DFT results

* gas-phase reaction of NbCl5 with HN(CH3)2 to form Nb(N(CH3)2)Cl4 by proton transfer and HCl elimination: transition-state theory with Eckart tunneling on r2SCAN-D4//ωB97X-D3(BJ) (remark: the same calculation in ωB97M-V missed its lab check on rates) log10 of the high-pressure-limit rate constant (cm³ molecule⁻¹ s⁻¹) at 100 °C -18.6, log10 of the high-pressure-limit rate constant (cm³ molecule⁻¹ s⁻¹) at 200 °C -17.7, log10 of the high-pressure-limit rate constant (cm³ molecule⁻¹ s⁻¹) at 300 °C -17.0, log10 of the high-pressure-limit rate constant (cm³ molecule⁻¹ s⁻¹) at 400 °C -16.5
* the gas-phase protolysis Rh(acac)3 + CH3OH → Rh(CH3O)(acac)2 + Hacac, Hacac: acetylacetone (enol), acac: acetylacetonate: transition-state theory with Eckart tunneling on PBE0-D3(BJ)//ωB97X-D3(BJ) (remark: the same calculation in ωB97M-V missed its lab check on rates; in ωB97M-V at 300 °C it's limited by the products' separation, so only an upper bound; a second search found a slower path, over a saddle) log10 of the high-pressure-limit rate constant (cm³ molecule⁻¹ s⁻¹) at 100 °C -27.2, log10 of the high-pressure-limit rate constant (cm³ molecule⁻¹ s⁻¹) at 200 °C -22.9, log10 of the high-pressure-limit rate constant (cm³ molecule⁻¹ s⁻¹) at 300 °C -20.6, log10 of the high-pressure-limit rate constant (cm³ molecule⁻¹ s⁻¹) at 400 °C -19.4
* gas-phase ligand exchange between InCl3 and Si2H6 to form InHCl2 and SiH3SiH2Cl: transition-state theory with Eckart tunneling on r2SCAN-D4//ωB97X-D3(BJ) (remark: not checked against measurements) log10 of the high-pressure-limit rate constant (cm³ molecule⁻¹ s⁻¹) at 100 °C -22.7, log10 of the high-pressure-limit rate constant (cm³ molecule⁻¹ s⁻¹) at 200 °C -20.9, log10 of the high-pressure-limit rate constant (cm³ molecule⁻¹ s⁻¹) at 300 °C -19.7, log10 of the high-pressure-limit rate constant (cm³ molecule⁻¹ s⁻¹) at 400 °C -18.8
* reaction of SiBr4 with HCOOH to form SiBr3OCHO and HBr in the gas phase: transition-state theory with Eckart tunneling on PBE0-D3(BJ)//ωB97X-D3(BJ) (remark: the same calculation in ωB97M-V missed its lab check on rates; part of the path wasn't followed, so the barrier may be higher) log10 of the high-pressure-limit rate constant (cm³ molecule⁻¹ s⁻¹) at 100 °C -24.6, log10 of the high-pressure-limit rate constant (cm³ molecule⁻¹ s⁻¹) at 200 °C -22.5, log10 of the high-pressure-limit rate constant (cm³ molecule⁻¹ s⁻¹) at 300 °C -21.1, log10 of the high-pressure-limit rate constant (cm³ molecule⁻¹ s⁻¹) at 400 °C -20.1
* vapor-phase H2 addition to MoO2I2 producing MoH(O)(OH)I2: transition-state theory with Eckart tunneling on PBE0-D3(BJ)//ωB97X-D3(BJ) (remark: not checked against measurements; may be far slower at low pressure) log10 of the high-pressure-limit rate constant (cm³ molecule⁻¹ s⁻¹) at 100 °C -33.3, log10 of the high-pressure-limit rate constant (cm³ molecule⁻¹ s⁻¹) at 200 °C -29.1, log10 of the high-pressure-limit rate constant (cm³ molecule⁻¹ s⁻¹) at 300 °C -26.1, log10 of the high-pressure-limit rate constant (cm³ molecule⁻¹ s⁻¹) at 400 °C -24.0
* gas-phase formation of Zn(SiH3)(CH3) and CH4 from Zn(CH3)2 and SiH4 by silylation: transition-state theory with Eckart tunneling on r2SCAN-D4//ωB97X-D3(BJ) (remark: not checked against measurements) log10 of the high-pressure-limit rate constant (cm³ molecule⁻¹ s⁻¹) at 100 °C -32.8, log10 of the high-pressure-limit rate constant (cm³ molecule⁻¹ s⁻¹) at 200 °C -28.5, log10 of the high-pressure-limit rate constant (cm³ molecule⁻¹ s⁻¹) at 300 °C -25.6, log10 of the high-pressure-limit rate constant (cm³ molecule⁻¹ s⁻¹) at 400 °C -23.5
* vapor-phase conversion of Co(CH2CHCH2)(CO)2 into CoH(CH2CHCH2)(NH2)(CO)2 via NH3 oxidative addition: transition-state theory with Eckart tunneling on PW6B95-D3(BJ)//ωB97X-D3(BJ) (remark: the same calculation in ωB97M-V missed its lab check on rates; may be far slower at low pressure) log10 of the high-pressure-limit rate constant (cm³ molecule⁻¹ s⁻¹) at 100 °C -35.8, log10 of the high-pressure-limit rate constant (cm³ molecule⁻¹ s⁻¹) at 200 °C -31.1, log10 of the high-pressure-limit rate constant (cm³ molecule⁻¹ s⁻¹) at 300 °C -28.0, log10 of the high-pressure-limit rate constant (cm³ molecule⁻¹ s⁻¹) at 400 °C -25.8
* gas-phase reaction HF + cyclo[OSiH2OSiH2OSiH2OSiH2] → HOSiH2OSiH2OSiH2OSiH2F, second reactant: a molecular model of a siloxane ring of four Si; surface modeled: silica: transition-state theory with Eckart tunneling on ωB97M-V//ωB97X-D3(BJ) (remark: not checked against measurements) log10 of the high-pressure-limit rate constant (cm³ molecule⁻¹ s⁻¹) at 100 °C -22.7, log10 of the high-pressure-limit rate constant (cm³ molecule⁻¹ s⁻¹) at 200 °C -20.6, log10 of the high-pressure-limit rate constant (cm³ molecule⁻¹ s⁻¹) at 300 °C -19.3, log10 of the high-pressure-limit rate constant (cm³ molecule⁻¹ s⁻¹) at 400 °C -18.3
* gas-phase oxidative addition Mo(CH2CHCH2)Cp(CO) + SiH2Cl2 → Mo(CH2CHCH2)(SiH2Cl)CpCl(CO): transition-state theory with Eckart tunneling on ωB97M-V//ωB97X-D3(BJ) (remark: this method missed its lab check on rates; part of the path wasn't followed, so the barrier may be higher; overstated, as the saddle lies below the reactants; may be far slower at low pressure) log10 of the high-pressure-limit rate constant (cm³ molecule⁻¹ s⁻¹) at 100 °C -13.3, log10 of the high-pressure-limit rate constant (cm³ molecule⁻¹ s⁻¹) at 200 °C -13.9, log10 of the high-pressure-limit rate constant (cm³ molecule⁻¹ s⁻¹) at 300 °C -14.3, log10 of the high-pressure-limit rate constant (cm³ molecule⁻¹ s⁻¹) at 400 °C -14.5
* abstraction reaction ReF6 + H → ReF5 + HF in the gas phase: transition-state theory with Eckart tunneling on CCSD(T)//ωB97X-D3(BJ) (remark: not checked against measurements; strong spin-orbit coupling is left out; its basis overbinds saddles with such heavy atoms, so the barrier is probably too low) log10 of the high-pressure-limit rate constant (cm³ molecule⁻¹ s⁻¹) at 100 °C -15.0, log10 of the high-pressure-limit rate constant (cm³ molecule⁻¹ s⁻¹) at 200 °C -14.0, log10 of the high-pressure-limit rate constant (cm³ molecule⁻¹ s⁻¹) at 300 °C -13.3, log10 of the high-pressure-limit rate constant (cm³ molecule⁻¹ s⁻¹) at 400 °C -12.8
* gas-phase addition MoO2(acac)2 + H2 → MoH(O)(acac)2(OH), acac: acetylacetonate: transition-state theory with Eckart tunneling on PBE0-D3(BJ)//ωB97X-D3(BJ) (remark: not checked against measurements; may be far slower at low pressure) log10 of the high-pressure-limit rate constant (cm³ molecule⁻¹ s⁻¹) at 100 °C -40.3, log10 of the high-pressure-limit rate constant (cm³ molecule⁻¹ s⁻¹) at 200 °C -34.7, log10 of the high-pressure-limit rate constant (cm³ molecule⁻¹ s⁻¹) at 300 °C -30.9, log10 of the high-pressure-limit rate constant (cm³ molecule⁻¹ s⁻¹) at 400 °C -28.2
* gas-phase reaction WCl5 + Si(OH)(OSiH3)3 → W(OH)Cl4 + SiCl(OSiH3)3, second reactant: a molecular model of a lone silanol; surface modeled: silica: transition-state theory with Eckart tunneling on PBE0-D3(BJ)//ωB97X-D3(BJ) (remark: not checked against measurements; strong spin-orbit coupling is left out) log10 of the high-pressure-limit rate constant (cm³ molecule⁻¹ s⁻¹) at 100 °C -21.6, log10 of the high-pressure-limit rate constant (cm³ molecule⁻¹ s⁻¹) at 200 °C -20.7, log10 of the high-pressure-limit rate constant (cm³ molecule⁻¹ s⁻¹) at 300 °C -20.1, log10 of the high-pressure-limit rate constant (cm³ molecule⁻¹ s⁻¹) at 400 °C -19.6
* the gas-phase oxidative addition Ir(acac)(CO)2 + NH3 → IrH(acac)(NH2)(CO)2, acac: acetylacetonate: transition-state theory with Eckart tunneling on r2SCAN-D4//ωB97X-D3(BJ) (remark: the same calculation in ωB97M-V missed its lab check on rates; may be far slower at low pressure) log10 of the high-pressure-limit rate constant (cm³ molecule⁻¹ s⁻¹) at 100 °C -32.1, log10 of the high-pressure-limit rate constant (cm³ molecule⁻¹ s⁻¹) at 200 °C -28.0, log10 of the high-pressure-limit rate constant (cm³ molecule⁻¹ s⁻¹) at 300 °C -25.2, log10 of the high-pressure-limit rate constant (cm³ molecule⁻¹ s⁻¹) at 400 °C -23.2
* the gas-phase reaction CH3CH2OH + cyclo[OSiH2OSiH2OSiH2OSiH2] → CH3CH2OSiH2OSiH2OSiH2OSiH2OH, second reactant: a molecular model of a siloxane ring of four Si; surface modeled: silica: transition-state theory with Eckart tunneling on ωB97M-V//ωB97X-D3(BJ) (remark: not checked against measurements) log10 of the high-pressure-limit rate constant (cm³ molecule⁻¹ s⁻¹) at 100 °C -27.7, log10 of the high-pressure-limit rate constant (cm³ molecule⁻¹ s⁻¹) at 200 °C -25.1, log10 of the high-pressure-limit rate constant (cm³ molecule⁻¹ s⁻¹) at 300 °C -23.3, log10 of the high-pressure-limit rate constant (cm³ molecule⁻¹ s⁻¹) at 400 °C -22.1
* the gas-phase addition MoOF4 + SiH2Cl2 → Mo(SiH2ClO)ClF4: transition-state theory with Eckart tunneling on PBE0-D3(BJ)//ωB97X-D3(BJ) (remark: not checked against measurements; may be far slower at low pressure) log10 of the high-pressure-limit rate constant (cm³ molecule⁻¹ s⁻¹) at 100 °C -30.4, log10 of the high-pressure-limit rate constant (cm³ molecule⁻¹ s⁻¹) at 200 °C -27.1, log10 of the high-pressure-limit rate constant (cm³ molecule⁻¹ s⁻¹) at 300 °C -24.9, log10 of the high-pressure-limit rate constant (cm³ molecule⁻¹ s⁻¹) at 400 °C -23.4
* gas-phase ligand exchange between GeCl4 and Al(C2H5)3 to form GeCl3CH2CH3 and Al(C2H5)2Cl: transition-state theory with Eckart tunneling on PW6B95-D3(BJ)//ωB97X-D3(BJ) (remark: not checked against measurements) log10 of the high-pressure-limit rate constant (cm³ molecule⁻¹ s⁻¹) at 100 °C -21.2, log10 of the high-pressure-limit rate constant (cm³ molecule⁻¹ s⁻¹) at 200 °C -20.1, log10 of the high-pressure-limit rate constant (cm³ molecule⁻¹ s⁻¹) at 300 °C -19.3, log10 of the high-pressure-limit rate constant (cm³ molecule⁻¹ s⁻¹) at 400 °C -18.7
* gas-phase abstraction TaH3Cp2 + H → TaH2Cp2 + H2: transition-state theory with Eckart tunneling on r2SCAN-D4//ωB97X-D3(BJ) (remark: not checked against measurements; strong spin-orbit coupling is left out) log10 of the high-pressure-limit rate constant (cm³ molecule⁻¹ s⁻¹) at 100 °C -8.9, log10 of the high-pressure-limit rate constant (cm³ molecule⁻¹ s⁻¹) at 200 °C -9.1, log10 of the high-pressure-limit rate constant (cm³ molecule⁻¹ s⁻¹) at 300 °C -9.2, log10 of the high-pressure-limit rate constant (cm³ molecule⁻¹ s⁻¹) at 400 °C -9.2
* formation of Hf(N(CH3)2)3(SiH3) and HN(CH3)2 from Hf(N(CH3)2)4 and SiH4 in the gas phase: transition-state theory with Eckart tunneling on ωB97M-V//ωB97X-D3(BJ) (remark: not checked against measurements) log10 of the high-pressure-limit rate constant (cm³ molecule⁻¹ s⁻¹) at 100 °C -28.7, log10 of the high-pressure-limit rate constant (cm³ molecule⁻¹ s⁻¹) at 200 °C -25.4, log10 of the high-pressure-limit rate constant (cm³ molecule⁻¹ s⁻¹) at 300 °C -23.2, log10 of the high-pressure-limit rate constant (cm³ molecule⁻¹ s⁻¹) at 400 °C -21.6
* gas-phase reaction Ru(chd)(CO)2 + Si(OH)3(Si(OH)3) → Ru(Si(OH)3)2(chd)(CO)2, second reactant: a molecular model of an oxygen vacancy, which is an Si-Si bond; surface modeled: silica; chd: 1,3-cyclohexadiene: transition-state theory with Eckart tunneling on PBE0-D3(BJ)//ωB97X-D3(BJ) (remark: not checked against measurements; overstated, as the saddle lies below the reactants) log10 of the high-pressure-limit rate constant (cm³ molecule⁻¹ s⁻¹) at 100 °C -15.0, log10 of the high-pressure-limit rate constant (cm³ molecule⁻¹ s⁻¹) at 200 °C -15.5, log10 of the high-pressure-limit rate constant (cm³ molecule⁻¹ s⁻¹) at 300 °C -15.7, log10 of the high-pressure-limit rate constant (cm³ molecule⁻¹ s⁻¹) at 400 °C -15.9
* vapor-phase N2H4 addition to MoO2Br2 producing MoO(NH2NH)(OH)Br2: transition-state theory with Eckart tunneling on PW6B95-D3(BJ)//ωB97X-D3(BJ) (remark: not checked against measurements; may be far slower at low pressure) log10 of the high-pressure-limit rate constant (cm³ molecule⁻¹ s⁻¹) at 100 °C -22.6, log10 of the high-pressure-limit rate constant (cm³ molecule⁻¹ s⁻¹) at 200 °C -21.1, log10 of the high-pressure-limit rate constant (cm³ molecule⁻¹ s⁻¹) at 300 °C -20.1, log10 of the high-pressure-limit rate constant (cm³ molecule⁻¹ s⁻¹) at 400 °C -19.3
* vapor-phase H2O addition to MoOCl4 producing Mo(OH)2Cl4: transition-state theory with Eckart tunneling on PBE0-D3(BJ)//ωB97X-D3(BJ) (remark: not checked against measurements; may be far slower at low pressure) log10 of the high-pressure-limit rate constant (cm³ molecule⁻¹ s⁻¹) at 100 °C -28.6, log10 of the high-pressure-limit rate constant (cm³ molecule⁻¹ s⁻¹) at 200 °C -25.5, log10 of the high-pressure-limit rate constant (cm³ molecule⁻¹ s⁻¹) at 300 °C -23.4, log10 of the high-pressure-limit rate constant (cm³ molecule⁻¹ s⁻¹) at 400 °C -21.8
* gas-phase formation of W(SiH3)Br4 and SiH3Br from WBr5 and Si2H6 by silylation: transition-state theory with Eckart tunneling on PBE0-D3(BJ)//ωB97X-D3(BJ) (remark: not checked against measurements; strong spin-orbit coupling is left out) log10 of the high-pressure-limit rate constant (cm³ molecule⁻¹ s⁻¹) at 100 °C -30.6, log10 of the high-pressure-limit rate constant (cm³ molecule⁻¹ s⁻¹) at 200 °C -27.5, log10 of the high-pressure-limit rate constant (cm³ molecule⁻¹ s⁻¹) at 300 °C -25.4, log10 of the high-pressure-limit rate constant (cm³ molecule⁻¹ s⁻¹) at 400 °C -23.9
* the gas-phase oxidative addition MoCp2 + Si2H6 → Mo(SiH3)2Cp2: transition-state theory with Eckart tunneling on PW6B95-D3(BJ)//ωB97X-D3(BJ) (remark: the same calculation in ωB97M-V missed its lab check on rates; needs a change of spin, so may be far slower; may be far slower at low pressure; a path in another spin may be far faster) log10 k (k in cm³ molecule⁻¹ s⁻¹, 100 °C, triplet path, high-pressure limit) -18.6, log10 k (k in cm³ molecule⁻¹ s⁻¹, 200 °C, triplet path, high-pressure limit) -17.7, log10 k (k in cm³ molecule⁻¹ s⁻¹, 300 °C, triplet path, high-pressure limit) -17.1, log10 k (k in cm³ molecule⁻¹ s⁻¹, 400 °C, triplet path, high-pressure limit) -16.7
* gas-phase reaction MoOCl4 + Si(OH)(OSiH3)3 → MoO(OSi(OSiH3)3)Cl3 + HCl, second reactant: a molecular model of a lone silanol; surface modeled: silica: transition-state theory with Eckart tunneling on r2SCAN-D4//ωB97X-D3(BJ) (remark: not checked against measurements) log10 of the high-pressure-limit rate constant (cm³ molecule⁻¹ s⁻¹) at 100 °C -17.3, log10 of the high-pressure-limit rate constant (cm³ molecule⁻¹ s⁻¹) at 200 °C -17.2, log10 of the high-pressure-limit rate constant (cm³ molecule⁻¹ s⁻¹) at 300 °C -17.1, log10 of the high-pressure-limit rate constant (cm³ molecule⁻¹ s⁻¹) at 400 °C -17.0
* reaction of Al(CH3)2Cl with N2H4 to form Al(NH2NH)(CH3)Cl and CH4 in the gas phase: transition-state theory with Eckart tunneling on PBE0-D3(BJ)//ωB97X-D3(BJ) (remark: the same calculation in ωB97M-V missed its lab check on rates) log10 of the high-pressure-limit rate constant (cm³ molecule⁻¹ s⁻¹) at 100 °C -15.4, log10 of the high-pressure-limit rate constant (cm³ molecule⁻¹ s⁻¹) at 200 °C -15.2, log10 of the high-pressure-limit rate constant (cm³ molecule⁻¹ s⁻¹) at 300 °C -15.0, log10 of the high-pressure-limit rate constant (cm³ molecule⁻¹ s⁻¹) at 400 °C -14.8
* the gas-phase addition MoO2F2 + SiH4 → MoH(O)(SiH3O)F2: transition-state theory with Eckart tunneling on PW6B95-D3(BJ)//ωB97X-D3(BJ) (remark: not checked against measurements; may be far slower at low pressure) log10 of the high-pressure-limit rate constant (cm³ molecule⁻¹ s⁻¹) at 100 °C -23.2, log10 of the high-pressure-limit rate constant (cm³ molecule⁻¹ s⁻¹) at 200 °C -21.1, log10 of the high-pressure-limit rate constant (cm³ molecule⁻¹ s⁻¹) at 300 °C -19.7, log10 of the high-pressure-limit rate constant (cm³ molecule⁻¹ s⁻¹) at 400 °C -18.7
* the gas-phase ligand exchange WOF4 + SiH2Cl2 → WOClF3 + SiH2ClF: transition-state theory with Eckart tunneling on PW6B95-D3(BJ)//ωB97X-D3(BJ) (remark: not checked against measurements; part of the path wasn't followed, so the barrier may be higher) log10 of the high-pressure-limit rate constant (cm³ molecule⁻¹ s⁻¹) at 100 °C -21.4, log10 of the high-pressure-limit rate constant (cm³ molecule⁻¹ s⁻¹) at 200 °C -20.0, log10 of the high-pressure-limit rate constant (cm³ molecule⁻¹ s⁻¹) at 300 °C -19.0, log10 of the high-pressure-limit rate constant (cm³ molecule⁻¹ s⁻¹) at 400 °C -18.3
* vapor-phase conversion of Co(CO)2(NO) into Co(C2H5)I(CO)2(NO) via CH3CH2I oxidative addition: transition-state theory with Eckart tunneling on ωB97M-V//ωB97X-D3(BJ) (remark: this method missed its lab check on rates; spin-contaminated; may be far slower at low pressure; backside and radical paths weren't searched) log10 of the high-pressure-limit rate constant (cm³ molecule⁻¹ s⁻¹) at 100 °C -25.5, log10 of the high-pressure-limit rate constant (cm³ molecule⁻¹ s⁻¹) at 200 °C -23.3, log10 of the high-pressure-limit rate constant (cm³ molecule⁻¹ s⁻¹) at 300 °C -21.9, log10 of the high-pressure-limit rate constant (cm³ molecule⁻¹ s⁻¹) at 400 °C -20.8
* gas-phase reaction MoOCl4 + Si(NH2)(OSiH3)3 → Mo(NHSi(OSiH3)3)(OH)Cl4, second reactant: a molecular model of an amino group on oxide; surface modeled: silicon oxynitride: transition-state theory with Eckart tunneling on PBE0-D3(BJ)//ωB97X-D3(BJ) (ωB97X-V for some structures) (remark: not checked against measurements) log10 of the high-pressure-limit rate constant (cm³ molecule⁻¹ s⁻¹) at 100 °C -33.8, log10 of the high-pressure-limit rate constant (cm³ molecule⁻¹ s⁻¹) at 200 °C -30.3, log10 of the high-pressure-limit rate constant (cm³ molecule⁻¹ s⁻¹) at 300 °C -28.0, log10 of the high-pressure-limit rate constant (cm³ molecule⁻¹ s⁻¹) at 400 °C -26.3
* reaction of Rh(CH2CHCH2)(CO)2 with HI to form RhI(CO)2 and CH3CHCH2 in the gas phase: transition-state theory with Eckart tunneling on PW6B95-D3(BJ)//ωB97X-D3(BJ) (remark: the same calculation in ωB97M-V missed its lab check on rates) log10 of the high-pressure-limit rate constant (cm³ molecule⁻¹ s⁻¹) at 100 °C -17.7, log10 of the high-pressure-limit rate constant (cm³ molecule⁻¹ s⁻¹) at 200 °C -16.9, log10 of the high-pressure-limit rate constant (cm³ molecule⁻¹ s⁻¹) at 300 °C -16.4, log10 of the high-pressure-limit rate constant (cm³ molecule⁻¹ s⁻¹) at 400 °C -16.0
* reaction of Al(CH3)2Cl with HCl to form Al(CH3)Cl2 and CH4 in the gas phase: transition-state theory with Eckart tunneling on r2SCAN-D4//ωB97X-D3(BJ) (remark: the same calculation in ωB97M-V missed its lab check on rates) log10 of the high-pressure-limit rate constant (cm³ molecule⁻¹ s⁻¹) at 100 °C -11.9, log10 of the high-pressure-limit rate constant (cm³ molecule⁻¹ s⁻¹) at 200 °C -12.1, log10 of the high-pressure-limit rate constant (cm³ molecule⁻¹ s⁻¹) at 300 °C -12.2, log10 of the high-pressure-limit rate constant (cm³ molecule⁻¹ s⁻¹) at 400 °C -12.3
* the gas-phase reaction Mo(cyclo[CH2CHCHCHCHCHCH])(CO)2 + C6H5OH → MoH(cyclo[CH2CHCHCHCHCHCH])(OC6H5)(CO)2, second reactant: a molecular model of a phenolic hydroxyl; surface modeled: an oxidised carbon mask, or a resist: transition-state theory with Eckart tunneling on PBE0-D3(BJ)//ωB97X-D3(BJ) (remark: not checked against measurements) log10 of the high-pressure-limit rate constant (cm³ molecule⁻¹ s⁻¹) at 100 °C -15.8, log10 of the high-pressure-limit rate constant (cm³ molecule⁻¹ s⁻¹) at 200 °C -15.9, log10 of the high-pressure-limit rate constant (cm³ molecule⁻¹ s⁻¹) at 300 °C -15.9, log10 of the high-pressure-limit rate constant (cm³ molecule⁻¹ s⁻¹) at 400 °C -15.8